Simulation summary

U2S3OCl4 (R3m) / HISS+SOC (remark: doubtful: it includes the strain energy of another functional's geometry) / energy of mixing from UO2Cl2 and US2Cl2 in the R-3m structure: 9.876 meV/atom